DFT results

[PBEsol] Cs4TlBr5 (space group I4, #79), (001) plane strained biaxially by -0.5%: volume = 44 Å³/atom
[r2SCAN] YSO (space group Cmce, #64): hole mass (harmonic mean over directions) = 0.605 m_e
[PET-OMAD-S+D3(BJ) (machine-learned potential)] Cd4SSeTe2 (space group P-42m, #111) (remark: without LO-TO splitting): highest zone-center phonon frequency = 260 cm-1
[PBEsol] Ti2Pt2PbSi (space group P-4m2, #115): elastic Debye temperature = 296.7 K
[HSE06] TaPt2 (space group I4/mmm) (remark: doubtful: it includes the strain energy of another functional's geometry): formation energy = -0.9 eV/atom
[GAM] SrCa3Ag6In2 (space group Pm, #6): formation energy = -0.1 eV/atom
[PBEsol] Cd2MgTe3 (space group Imm2, #44): calculated smallest direct gap = 1.194 eV
[HSE06] YSc2Al6 (space group P6/mmm, #191): density of states within about 0.2 eV of the Fermi level = 0.325 states/eV per atom, shear modulus (Hill average) = 68.50 GPa, Young's modulus (Hill average) = 161.3 GPa, elastic constant C11 = 192.2 GPa, elastic constant C12 = 48.03 GPa, elastic constant C13 = 44.61 GPa
[r2SCAN+D3(BJ)] CdI2-type silicon disulfide, +1.5% axial strain in the [11-20] direction: lattice constant a = 3.277 Å, lattice constant c = 5.826 Å, density = 2.801 g/cm³, mean distance to the nearest neighbour = 2.289 Å, shortest distance from S to its first shell of neighbours = 2.289 Å, longest distance from S to its first shell of neighbours = 2.314 Å; vs lab value: unstrained SiS2 (Ibam): density 2020 kg/m³ (298 K)
[r2SCAN] Na2TlInBr4 (space group P2/m): lowest optical phonon at the zone centre (negative if imaginary) = 27.71 cm⁻¹
[HSE06] Ti4MoCu3 (space group P4/mmm), on the lattice of Ti4MoRu3: calculated band gap = 0.0 eV
[r2SCAN] Ti3TaAl2C2 (space group P3m1): volume = 14 Å³/atom